Computed values

CoAl3O6 in R3 by r2SCAN → net magnetic moment μ 0.00 Bohr magnetons per atom
Tl3VSe4 in Pnma by r2SCAN → net magnetic moment μ 0.00 Bohr magnetons per atom
tetragonal Zr2OsPtSb2 in #122 by r2SCAN → net magnetic moment μ 0.00 Bohr magnetons per atom
tetragonal Cu2HgO2 in #92 by HSE06 → net magnetic moment μ 0.00 Bohr magnetons per atom
tetragonal Nb5SiAs2 in #140 by r2SCAN → net magnetic moment μ 0.00 Bohr magnetons per atom
tetragonal ReCu5AgBe3 in #99 by r2SCAN → net magnetic moment μ 0.00 Bohr magnetons per atom
ScTiCuAl4Si in Pmm2 by PBEsol → net magnetic moment μ 0.00 Bohr magnetons per atom
monoclinic Zn7InCrSn3ON11 in #6 by r2SCAN → net magnetic moment μ 0.00 Bohr magnetons per atom